First-principles data

PET-MAD-S 1.6 (machine-learned potential) run on HfTiAsB (P6_3mc) finished: E_form = -0.9 eV/atom
HSE run on K2PbI4 (Imma) finished: calculated minimum direct band gap = 1.830 eV, direction-averaged hole mass m_h (harmonic mean) = 1.756 m0
AM05 run on TiAl3-type Pd3In, uniaxial strain ε = +3% along [100] finished: electronic density of states near the Fermi level (within about 0.2 eV) = 0.388 states/eV per atom, Fermi velocity averaged over the Fermi surface = 6.639 10⁵ m/s
r²SCAN run on Mg6TiO8 (Fm-3m), uniaxial strain ε = +1% along [001] finished: calculated E_g = 4.1 eV
GGA-PBEsol run on Cu5Pt7 (P3m1), lattice parameters set to Cu5Co7 values finished: electronic density of states near the Fermi level (within about 0.4 eV) = 0.561 states/eV per atom
r²SCAN0 run on Sb3Cl14Br (I4/m), lattice parameters set to P3Cl14Br values finished: calculated E_g = 2.3 eV
GGA-PBEsol run on CdB2O4 (I4/m), lattice parameters set to MgB2O4 values finished: direction-averaged hole mass m_h (harmonic mean) = 1.391 m0
r²SCAN run on BaNa2GeSSe3 (Cm), +2% biaxial strain in the (001) plane, other dimensions held finished: direction-averaged hole mass m_h (harmonic mean) = 1.098 m0, total energy per atom referenced to zero strain = 3.935 meV/atom, average of the two in-plane principal stresses (tension taken as positive) = 1.208 GPa
r²SCAN run on TaNb2MoCo8 (P3m1) finished: C13 = 147.8 GPa, C33 = 328.3 GPa, C44 = 58.00 GPa, maximum site-projected spin moment = 1.819 μB, isotropic Poisson ratio (VRH) = 0.355, longitudinal acoustic velocity (polycrystalline average) = 5.488 km/s
MACE-MPA-0+D3(BJ) (machine-learned potential) run on HfZr2S6 (C2/m) finished: softest optical mode frequency at q = 0 (negative if unstable) = 48.11 cm^-1
HSE run on BaZrPd2Sb2 (P-3m1), -1.5% biaxial strain parallel to (0001) finished: electronic density of states near the Fermi level (within about 0.2 eV) = 0.316 states/eV per atom
r²SCAN run on Pd2InBi3 (Amm2) finished: electronic density of states near the Fermi level (within about 0.2 eV) = 0.493 states/eV per atom